[r2SCAN] Cu on the Al sublattice at the Σ5 (310)[001] symmetric tilt GB of Cu3Au-type Al3Sc, substituting for Al 0.4 Å from the boundary plane, one solute atom per 1.06 nm² (remark: not checked against measurements): segregation energy from a substitutional site in bulk Al3Sc (negative if bound) = -0.47 eV
[PBEsol] S on the Sc site at the coincidence interface between Al3Sc(111) and O-terminated α-quartz SiO2(0001), one solute atom per 0.87 nm², matched at 3:4 surface cells, rotated by 30°, SiO2 strained by 1.7% and 1.7% (remark: not checked against measurements; an idealized interface, with no sites tried inside the SiO2; the partner has distorted; a lower structure may exist; the solute relaxes over 1 Å off that site): segregation energy from a substitutional site in bulk Al3Sc (negative if bound) (most stable site) = -2.82 eV
[PBEsol] sulfur on Sc sites in the Al3Sc(111) / Ti-terminated TiN(111) coincidence interface, one solute atom per 0.87 nm², matched at 1:4 surface cells, rotated by 0°, TiN strained by -3.4% and -3.4% (remark: not checked against measurements; an idealized interface, with no sites tried inside the TiN): segregation energy from a substitutional site in bulk Al3Sc (negative if bound) (most stable site) = -2.31 eV
[r2SCAN] Sc_Al substitutional defect at the coincidence-site interface of Al3Sc(111) and N-terminated WC-structured TaN(0001), one antisite atom per 0.87 nm², matched at 1:4 surface cells, rotated by 0°, TaN strained by -1.6% and -1.6% (remark: not checked against measurements; an idealized interface, with no sites tried inside the TaN): segregation energy from a substitutional site in bulk Al3Sc (negative if bound) (most stable site) = -1.73 eV